DFT results

According to r2SCAN meta-GGA, LiInNb3Cl9 (P-1) has a rate of change of the band gap with pressure of -24.3 meV/GPa, a calculated slope of E_g versus the natural logarithm of volume of 0.51 eV, a calculated logarithmic volume derivative of the minimum direct bandgap of 0.22 eV and a bulk modulus B of 21.1 GPa. According to r2SCAN meta-GGA, KLiSi2O5 (P2_1) has a rate of change of the band gap with pressure of 107 meV/GPa, a calculated slope of E_g versus the natural logarithm of volume of -4.74 eV, a calculated logarithmic volume derivative of the minimum direct bandgap of -4.95 eV and a bulk modulus B of 44.1 GPa. At the r²SCAN+rVV10 level, RbPt2Se3 (R-3m) shows a rate of change of the band gap with pressure of -59.5 meV/GPa, a calculated slope of E_g versus the natural logarithm of volume of 1.75 eV, a calculated logarithmic volume derivative of the minimum direct bandgap of 1.75 eV and a bulk modulus B of 29.4 GPa. At the r2SCAN meta-GGA level, BaZn2Ti2O7 (Imm2) shows a rate of change of the band gap with pressure of 10.9 meV/GPa, a calculated slope of E_g versus the natural logarithm of volume of -0.94 eV and a bulk modulus B of 85.9 GPa. At the r²SCAN+U+rVV10 level, CoSb2O3Br2 (P-1) shows a rate of change of the band gap with pressure of -17.5 meV/GPa, a calculated slope of E_g versus the natural logarithm of volume of 0.39 eV, a calculated logarithmic volume derivative of the minimum direct bandgap of 0.13 eV, a volume scaling exponent of the magnetic moment of 0.00 and a bulk modulus B of 22.2 GPa. At the r2SCAN meta-GGA level, AgPdF6 (Cc) shows a rate of change of the band gap with pressure of -6.8 meV/GPa, a calculated slope of E_g versus the natural logarithm of volume of 0.29 eV, a calculated logarithmic volume derivative of the minimum direct bandgap of 0.19 eV, a volume scaling exponent of the magnetic moment of 0.03 and a bulk modulus B of 42.7 GPa. According to r2SCAN meta-GGA, TiIrSn (Cm) has a rate of change of the band gap with pressure of 3.5 meV/GPa, a calculated slope of E_g versus the natural logarithm of volume of -0.52 eV and a bulk modulus B of 151 GPa. According to r²SCAN+rVV10, Sr4P2Se (Fd-3m) has a rate of change of the band gap with pressure of 7.0 meV/GPa, a calculated slope of E_g versus the natural logarithm of volume of -0.24 eV, a calculated logarithmic volume derivative of the minimum direct bandgap of -0.31 eV and a bulk modulus B of 34.9 GPa. According to r2SCAN meta-GGA, CuGa2AsSe2 (I-4m2) has a rate of change of the band gap with pressure of 61.6 meV/GPa, a calculated slope of E_g versus the natural logarithm of volume of -4.32 eV, a calculated logarithmic volume derivative of the minimum direct bandgap of -4.32 eV and a bulk modulus B of 70.1 GPa. At the r²SCAN+rVV10 level, BaCaTe2 (Pmmn) shows a rate of change of the band gap with pressure of -64.5 meV/GPa, a calculated slope of E_g versus the natural logarithm of volume of 2.34 eV, a calculated logarithmic volume derivative of the minimum direct bandgap of 2.34 eV and a bulk modulus B of 36.2 GPa. At the r2SCAN meta-GGA level, In4Sn3O12 (P1) shows a rate of change of the band gap with pressure of 40.0 meV/GPa, a calculated slope of E_g versus the natural logarithm of volume of -7.32 eV, a calculated logarithmic volume derivative of the minimum direct bandgap of -8.29 eV and a bulk modulus B of 183 GPa. At the r2SCAN meta-GGA level, KBC4O8 (Cmcm) shows a rate of change of the band gap with pressure of -57.3 meV/GPa, a calculated slope of E_g versus the natural logarithm of volume of 0.83 eV, a calculated logarithmic volume derivative of the minimum direct bandgap of 0.79 eV and a bulk modulus B of 14.5 GPa.